Simulation summary

1. Hf3S3Se2Te in R3, #146: optB88-vdW hole mass (harmonic mean over directions) 0.284 m_e
2. Cs4TlCl5 in I4: DFT-PBEsol (remark: doubtful) hole mass (harmonic mean over directions) 2.020 m_e
3. BaPbTe2 (barium lead telluride) in R-3m, #166: DFT-r2SCAN hole mass (harmonic mean over directions) 0.418 m_e
4. Ba4MgTe5 (barium magnesium telluride) in R-3m, #166: DFT (LDA) hole mass (harmonic mean over directions) 0.358 m_e
5. NaLa2AgTe4 (sodium lanthanum silver telluride) in P2/m, #10: DFT-PBEsol (remark: doubtful) hole mass (harmonic mean over directions) 0.512 m_e
6. Al3As3S2SeSi3 in P31m, #157: rev-vdW-DF2 hole mass (harmonic mean over directions) 0.367 m_e, shear modulus (Hill average) 21.44 GPa, Young's modulus (Hill average) 53.16 GPa, highest zone-centre vibration of the computed cell 496.3 cm⁻¹, energy of mixing from AlAsSiS and AlAsSiSe in the P3m1 structure -1.724 meV/atom, Poisson's ratio (Hill average) 0.240
7. ZnAl2ZrN4 (zinc aluminum zirconium nitride) in Pm, #6: DFT-PBEsol (remark: doubtful) hole mass (harmonic mean over directions) 2.373 m_e
8. CaAlBiO (calcium aluminum bismuth oxide) in P6_3mc, #186: SOGGA11 hole mass (harmonic mean over directions) 0.181 m_e
9. Mg3Cd2ZnSe6 (magnesium cadmium zinc selenide) in P3m1, #156: DFT-PBEsol hole mass (harmonic mean over directions) 0.376 m_e, shear modulus (Hill average) 15.86 GPa, Young's modulus (Hill average) 43.11 GPa, elastic constant C11 72.72 GPa, elastic constant C12 42.15 GPa
10. Cs2PbS3SeTh in Pm, #6: r2SCAN+SOC (remark: doubtful) hole mass (harmonic mean over directions) 0.563 m_e
11. CsIrSe2 (cesium iridium selenide) in P6_3/mmc, #194: DFT-PBEsol hole mass (harmonic mean over directions) 0.685 m_e, shear modulus (Hill average) 34.99 GPa, Young's modulus (Hill average) 88.61 GPa, elastic constant C11 134.3 GPa, elastic constant C12 51.39 GPa
12. K2Na2SeTe in P4mm, #99: MGGAC (remark: doubtful) hole mass (harmonic mean over directions) 1.038 m_e